Simulation summary

When a Mo atom occupying a W lattice site (next to 2 Se and 4 Te) in a sheet of SeTe3W2 (1 of 12 replaced) is calculated with r²SCAN, the a-axis length is 3.498 Å, the cell parameter along the b axis is 6.052 Å, the height difference Δz between the highest and lowest atoms is 3.671 Å, the average nearest-neighbor distance at the 6-coordinate dopant site is 2.670 Å and the per-atom area change ΔA/A0 is 0.044 %.

When the (11-20) surface of AgAlSe2 (P3m1) (7.4 Å film) is calculated with r²SCAN, the surface formation energy is -0.02 J/m^2.

When a nanosheet of BSe (Fmm2) (1 ML) is calculated with rVV10, the theoretical energy band gap is 2.61 eV.

When a neutral Au vacancy defect (next to 2 Au, 4 Mg and 6 Pd) in Au5Mg2Pd5 (C2/m) (36-site supercell, all Δμ = 0 relative to the elemental phases) is calculated with MACE-MPA-0 (machine-learned potential), the formation energy is 1.36 eV.